First-principles data

| crystal | space group | theory | remark | result | measured |
|---|---|---|---|---|---|
| rhombohedral NO2Ti2 | R-3m | r2SCAN | the magnetic order is undecided | maximum local moment m_max 0.20 Bohr magnetons; magnetization 0.14 T; absolute value of the spin polarization at E_F 1 %; energetic preference for ferromagnetism over the lowest-lying alternative ordering 0.0 meV per magnetic atom | - |
| hexagonal yttrium cobalt silicide Y2CoSi | P6_3/mmc | r2SCAN | the magnetic order is undecided | maximum local moment m_max 0.77 Bohr magnetons; magnetization 0.02 T; absolute value of the spin polarization at E_F 1 %; energetic preference for ferromagnetism over the lowest-lying alternative ordering 2 meV per magnetic atom | - |
| CuMgSi2O6 | P21/c | r2SCAN | - | maximum local moment m_max 0.69 Bohr magnetons; magnetization 0.00 T; energetic preference for ferromagnetism over the lowest-lying alternative ordering -1 meV per magnetic atom | - |
| Sc6Co8Ni8Si7 | Fm-3m | r2SCAN | the magnetic order is undecided | maximum local moment m_max 1.30 Bohr magnetons; magnetization 0.02 T; absolute value of the spin polarization at E_F 3 %; energetic preference for ferromagnetism over the lowest-lying alternative ordering -22.9 meV per magnetic atom | - |
| monoclinic magnesium chromium vanadium oxide Mg6Cr5VO24 | P2_1/m | r²SCAN+U | the magnetic order is undecided | maximum local moment m_max 0.30 Bohr magnetons; magnetization 0.03 T; energetic preference for ferromagnetism over the lowest-lying alternative ordering 0.0 meV per magnetic atom | - |
| cubic silver zinc manganese selenide AgZnMn4Se8 | F-43m | r2SCAN | - | maximum local moment m_max 3.86 Bohr magnetons; magnetization 0.57 T; absolute value of the spin polarization at E_F 100 %; energetic preference for ferromagnetism over the lowest-lying alternative ordering 64 meV per magnetic atom | - |
| orthorhombic neptunium telluride Np2Te3 | Pnma | r²SCAN+rVV10 | - | maximum local moment m_max 3.88 Bohr magnetons; magnetization 0.00 T | - |
| Cr5O12 | Ia-3d | r²SCAN+U | - | maximum local moment m_max 2.32 Bohr magnetons; magnetization 0.00 T; energetic preference for ferromagnetism over the lowest-lying alternative ordering -11 meV per magnetic atom | - |
| tetragonal intermetallic Zr5In4 | P4/mmm | r2SCAN | the magnetic order is undecided | maximum local moment m_max 0.60 Bohr magnetons; magnetization 0.07 T; absolute value of the spin polarization at E_F 1 % | - |
| hexagonal titanium chloride TiCl2 | P6_3/mmc | HSE06+D3 | - | maximum local moment m_max 1.20 Bohr magnetons; magnetization 0.00 T | - |
| monoclinic Cr3Hf3In2Se16Tl4 | P2 | r2SCAN | - | maximum local moment m_max 2.93 Bohr magnetons; magnetization 0.00 T; absolute value of the spin polarization at E_F 0.00 %; energetic preference for ferromagnetism over the lowest-lying alternative ordering -5 meV per magnetic atom | - |
| monoclinic Gd2O7Si2 | C2/m | r²SCANh | - | maximum local moment m_max 6.88 Bohr magnetons; magnetization 0.00 T; energetic preference for ferromagnetism over the lowest-lying alternative ordering -2 meV per magnetic atom | - |
| cubic manganese arsenide Mn5As4 | P-43m | r2SCAN | - | maximum local moment m_max 3.97 Bohr magnetons; magnetization 0.94 T; absolute value of the spin polarization at E_F 59 % | - |
| hexagonal scandium manganese aluminum silicide Sc3Mn3Al7Si5 | P6_3/mmc | r2SCAN | - | maximum local moment m_max 0.58 Bohr magnetons; magnetization 0.00 T; absolute value of the spin polarization at E_F 0.00 %; energetic preference for ferromagnetism over the lowest-lying alternative ordering -6 meV per magnetic atom | - |
| hexagonal Sc4HC2SbO | P6_3mc | r2SCAN | the magnetic order is undecided | maximum local moment m_max 0.06 Bohr magnetons; magnetization 0.01 T; absolute value of the spin polarization at E_F 59 % | - |
| hexagonal lanthanum tin carbide La5Sn3C | P6_3/mcm | r2SCAN | - | maximum local moment m_max 0.08 Bohr magnetons; magnetization 0.04 T; absolute value of the spin polarization at E_F 50 % | - |
| rhombohedral cobalt manganese tin fluoride CoMnSnF6 | R3 | HSE06 | - | maximum local moment m_max 4.20 Bohr magnetons; magnetization 0.17 T; energetic preference for ferromagnetism over the lowest-lying alternative ordering -31 meV per magnetic atom | - |
| orthorhombic Gd2LuNO5Ti | Cmc2_1 | r2SCAN | the magnetic order is undecided | maximum local moment m_max 6.83 Bohr magnetons; magnetization 0.00 T; energetic preference for ferromagnetism over the lowest-lying alternative ordering -0.8 meV per magnetic atom | - |
| rhombohedral bismuth magnesium iron oxide BiMg2FeO6 | R3 | HSE06 | - | maximum local moment m_max 4.00 Bohr magnetons; magnetization 0.00 T; energetic preference for ferromagnetism over the lowest-lying alternative ordering -11 meV per magnetic atom | - |
| monoclinic mercury indium oxide HgIn15O24 | P2/c | r2SCAN | the magnetic order is undecided | maximum local moment m_max 0.22 Bohr magnetons; magnetization 0.02 T; energetic preference for ferromagnetism over the lowest-lying alternative ordering 0.0 meV per magnetic atom | - |
| rhombohedral BrFGa2La5Ni2PtSi3 | R3m | r²SCAN+rVV10 | the magnetic order is undecided | maximum local moment m_max 0.13 Bohr magnetons; magnetization 0.01 T; absolute value of the spin polarization at E_F 22 %; energetic preference for ferromagnetism over the lowest-lying alternative ordering 3.5 meV per magnetic atom | - |
| tetragonal As2CsGd2Ru6Si4 | I4/mmm | r2SCAN | the magnetic order is undecided | maximum local moment m_max 7.07 Bohr magnetons; magnetization 0.57 T; absolute value of the spin polarization at E_F 7 %; energetic preference for ferromagnetism over the lowest-lying alternative ordering 2 meV per magnetic atom | - |
| orthorhombic intermetallic FePt | Pmma | r2SCAN | - | maximum local moment m_max 3.33 Bohr magnetons; magnetization 1.51 T; absolute value of the spin polarization at E_F 51 %; energetic preference for ferromagnetism over the lowest-lying alternative ordering 16 meV per magnetic atom | FePt (CuAuI type, P4/mmm): ordered moment 2.8 μB (for Fe, 300 K, ordered, moment parallel to c, neutron diffraction); FePt (L1_0, P4/mmm): saturation magnetisation 1.433 T (approximate) |
| trigonal scandium tantalum carbide Sc4Ta2C5 | P-3m1 | r2SCAN | the magnetic order is undecided | maximum local moment m_max 0.27 Bohr magnetons; magnetization 0.02 T; absolute value of the spin polarization at E_F 2 %; energetic preference for ferromagnetism over the lowest-lying alternative ordering 0.0 meV per magnetic atom | - |
| InTi2OTe2 | P4/mmm | r2SCAN | - | maximum local moment m_max 0.65 Bohr magnetons; magnetization 0.00 T; absolute value of the spin polarization at E_F 0.00 %; energetic preference for ferromagnetism over the lowest-lying alternative ordering -50 meV per magnetic atom | - |
| VS | Imm2 | r2SCAN | - | maximum local moment m_max 2.42 Bohr magnetons; magnetization 1.00 T | - |
| Na5TlCo2Hf2V6O24 | C2/c | r2SCAN | - | maximum local moment m_max 2.55 Bohr magnetons; magnetization 0.14 T; energetic preference for ferromagnetism over the lowest-lying alternative ordering 1 meV per magnetic atom | - |
| triclinic nickel vanadium oxide Ni7V16O48 | P-1 | r²SCAN+U | the magnetic order is undecided | maximum local moment m_max 1.68 Bohr magnetons; magnetization 0.18 T; energetic preference for ferromagnetism over the lowest-lying alternative ordering 0.0 meV per magnetic atom | - |
| orthorhombic thorium tantalum molybdenum oxide ThTaMoO6 | Pna2_1 | r²SCAN+U+rVV10 | - | maximum local moment m_max 1.70 Bohr magnetons; magnetization 0.00 T; energetic preference for ferromagnetism over the lowest-lying alternative ordering -2 meV per magnetic atom | - |
| tapiolite-(Mn) (MnO6Ta2) | - | PBE0 | - | maximum local moment m_max 4.22 Bohr magnetons; magnetization 0.00 T; energetic preference for ferromagnetism over the lowest-lying alternative ordering -4 meV per magnetic atom | - |
| monoclinic intermetallic CoNi7 | P2_1/m | r2SCAN | - | maximum local moment m_max 2.05 Bohr magnetons; magnetization 0.96 T; absolute value of the spin polarization at E_F 75 %; energetic preference for ferromagnetism over the lowest-lying alternative ordering 21 meV per magnetic atom | - |
| cubic rubidium silver iron fluoride Rb2AgFeF6 | Fm-3m | r²SCAN+U | - | maximum local moment m_max 4.06 Bohr magnetons; magnetization 0.00 T; energetic preference for ferromagnetism over the lowest-lying alternative ordering -7 meV per magnetic atom | - |